| Formula | Space group | Case | Functional | Remark | Result | experiment |
|---|---|---|---|---|---|---|
| Al4Ni3 | C2/m | (001) facet, 4.6 Å film | PBE | - | work function 4.43 eV | - |
| VTiTaC3 | I4mm | (110) surface, 6.5 Å film | PBE | - | work function 3.78 eV | - |
| InPS4 | I-4 | Si replacing P, 1 in 5 | r2SCAN+D3(BJ)-ATM | - | substitution energy 0.07 eV | - |
| Al2Ru | Fddd | Re replacing Ru, 1 in 8 | r²SCAN | - | computed gap between filled and empty levels 0.000 eV | - |
| ordered Cd0.5Zn0.5S0.5Se0.5 | Pmc21 | - | PET-MAD-S 1.6+D3(BJ) (machine-learned potential) | - | formation energy -0.86 eV/atom | - |
| In | I4/mmm | (001) surface, 11.3 Å film | r²SCAN | - | mean distance to the nearest neighbour 3.326 Å; distance between the film's outermost nuclei 9.241 Å | - |
| B4PN3 | P-43m | neutral missing P atom, 64-atom cell, from the pure elements | LDA | doubtful: it includes the strain energy of another functional's geometry | formation energy 4.00 eV | - |
| MnNi2Si | Fm-3m | neutral Mn vacancy, 32-atom cell | PBEsol | - | mean outward shift of the defect site's first shell of neighbours -0.104 Å; largest shift of a host atom 0.104 Å | - |
| NiPdGeSi | Pmn21 | (100) facet, 6.7 Å film | PBE | - | mean distance to the nearest neighbour 2.338 Å; distance between the film's outermost nuclei 5.043 Å; shortest distance between two atoms 2.218 Å | - |
| ordered Ba0.5Sr0.5Zr0.5Ti0.5O3 | F-43m | - | PBE+U | - | electron effective mass 0.69 m_e | - |
| In2GeSiO7 | Cm | neutral missing O atom (site 4 of 5), 33-atom cell | PBEsol | - | mean outward shift of the defect site's first shell of neighbours -0.147 Å; largest shift of a host atom 0.200 Å | - |
| Hg2TeSe | P-4m2 | - | PBE | - | lattice constant a 4.573 Å; lattice constant c 6.442 Å | - |
| Sn3MgO4 | Pmm2 | neutral Mg antisite on the Sn site (site 2 of 2), 32-atom cell, from the pure elements | r2SCAN+D3(BJ) | - | formation energy -2.17 eV | - |
| marcasite-type iron diselenide | - | (010) facet, 14.5 Å film | PBEsol | doubtful: it includes the strain energy of another functional's geometry | surface energy 1.22 J/m2 | - |
| diniobium pentoxide (Nb2O5) | Pmmn | (010) facet, 6.4 Å film | PBEsol | - | ionization potential 5.80 eV | Nb2O5 (phase not stated): ionisation energy = 7.79 eV |
| Mn2GaAl2Ge | P4mm | neutral Ga vacancy, 24-atom cell, from the pure elements | PBE | - | formation energy 2.33 eV | - |
| tetragonal barium tin tetrafluoride | - | - | HSE06 | - | computed smallest direct gap 4.536 eV | - |
| Pt2SSe3 | P2/m | - | rev-vdW-DF2 | - | density of states within about 0.4 eV of the Fermi level 0.231 states/eV per atom | - |
| NbNaSeS | P-6m2 | - | PET-MAD-S 1.6 (machine-learned potential) | - | lowest optical phonon at the zone centre (negative if imaginary) 47.48 cm⁻¹ | - |
| Al6WTi | P4/mmm | Fe replacing W, 1 in 4 | r²SCAN | - | lattice constant a 3.802 Å; lattice constant c 8.338 Å; mean distance from the doped site to its 12 nearest neighbours 2.758 Å; change in volume per atom -0.444 % | - |
| B2 ruthenium monoaluminide | Pm-3m | neutral missing Ru atom, 32-atom cell | PBEsol | - | density of states within about 0.4 eV of the Fermi level 0.709 states/eV per atom | - |
| Li2AgBr3 | C2/m | - | PBE | - | volume 22.6 Å³/atom | - |
| Fe2Lu | Fd-3m | Zn replacing Fe, 1 in 16 | PBEsol | - | substitution energy 0.10 eV | - |
| Sn4Cu | Ccce | - | PBEsol | - | volume 23.2 Å³/atom | - |